Simulation summary

Compound, Case, Method, Remark, Mean nearest-neighbor distance of In [Å], Displacement of In from the lattice site [Å], Magnetic moment per dopant [μB], Mean nearest-neighbor distance of the replaced atom in the undoped host [Å]
CdTe (F-43m) with In replacing 6.25% of the Cd atoms (9.0×10²⁰ cm⁻³), "ordered neutral dopants, undoped-host lattice (r2SCAN+rVV10), site sym. -43m", DFT-r2SCAN, not checked against measurements, 2.937, 0.00, 0.93, 2.822